Simulation summary

| crystal | symmetry | case | functional | remark | typical Si–Si nearest-neighbor distance [Å] | typical distance d(Si–N) to the closest N atom [Å] | typical distance d(Si–Mo) to the closest Mo atom [Å] | typical N–N nearest-neighbor distance [Å] | typical distance d(N–Mo) to the closest Mo atom [Å] | typical Mo–Mo nearest-neighbor distance [Å] |
|---|---|---|---|---|---|---|---|---|---|---|
| dimolybdenum nitride | I41/amd, No. 141 | randomly placed Si atoms on Mo sites, 3.1 per 100 lattice sites, or 5% of the Mo sites | DFT (PBEsol) | the perfect host distorts too; even the perfect host changes shape in PBEsol, so it may not keep this structure | 4.18 | 1.84 | 2.50 | 2.76 | 2.08 | 2.74 |